DFT results

cadmium diarsenide [P41212, No. 92] by mTASK → calculated bandgap energy 1.68 eV; vs observed: CdAs2 (tetragonal, I4122): band gap 1.0 eV
CdSnAsSb [Cm] by LDA → calculated bandgap energy 0.00 eV
Sn2Ag2Ba [I4/mmm, No. 139] by HSE06 → calculated bandgap energy 0.00 eV
Y2Sc4AsS5 [P1] by HISS → calculated bandgap energy 0.00 eV